We ran HSE06@PBE on the (100) surface of InGaP2 [Pmn21] (8.0 Å film) and found that its ionization potential (IP) is 5.72 eV.
We ran PBEsol on 2H-silver(0001) surface (11.8 Å film) and found that its surface energy σ is 1.01 J m⁻². Experimentally, Ag (Fm-3m) has a mean surface energy of 1.14 J/m².
We ran PBE on ordered Sn$_{0.5}$Ge$_{0.5}$S [Cm, #8] and found that its mean atomic volume is 23.1 Å3/atom.
We ran r2SCAN on F$_4$ScTl [P4/mmm, #123] and found that its mean atomic volume is 17.8 Å3/atom.
When a neutral selenium antisite on the tellurium site (site 1 of 2) in ordered InTe$_{0.5}$Se$_{0.5}$ [Pmn2$_1$, #31] (32-atom cell) is calculated with rev-vdW-DF2, the computed energy gap between occupied and unoccupied states is 0.042 eV.
When CHf$_2$N [R$\bar{3}$m, #166] is calculated with r2SCAN, the DOS within ~0.2 eV of E$_F$ is 0.217 states/eV per atom.
When ordered Zr$_{1.5}$Ti$_{0.5}$N [Amm2, #38] is calculated with PET-MAD-S 1.6 (machine-learned potential), the mean atomic volume is 15.2 Å3/atom.
When AlPb3 [Pm-3m] is calculated with PBEsol (remark: doubtful), the DOS within ~0.4 eV of E$_F$ is 0.569 states/eV per atom.
When a neutral germanium monovacancy in scheelite-type hafnium germanate (24-atom cell, from the pure elements) is calculated with SevenNet-l3i5 (machine-learned potential), the ΔE$_f$ is 11.08 eV.
When InVC2 [R3m] is calculated with HSEsol, the computed minimum direct energy gap is 1.747 eV.
When Cu2Sb-type diiron arsenide(100) surface (9.2 Å film) is calculated with PBE, the DOS within ~0.2 eV of E$_F$ is 0.870 states/eV per atom, the electron spin polarization in an energy window around E$_F$ is -48.50 % and the largest local spin magnetic moment μ$_{spin}$ is 2.601 Bohr magnetons.
We ran PBE on a neutral tin monovacancy in ordered Sn$_{0.5}$Si$_{0.5}$O$_2$ [I4$_1$/amd, #141] (36-atom cell, from the pure elements) and found that its ΔE$_f$ is 11.62 eV.